First-principles data

Sr5Sn2P6 (Pbam)
functional: DD-r²SCANH with spin-orbit coupling
smallest vertical gap relative to the band gap E_g, both from DD-r2SCANH: 0.04 eV